At the r2SCAN level, Ga<sub>4</sub>As<sub>3</sub>N [#215] shows a heat of formation of -0.28 eV/atom.
According to revTPSS, BaRh<sub>2</sub>Ge<sub>2</sub> [#139] has a magnetic moment of 0.00 μB/atom.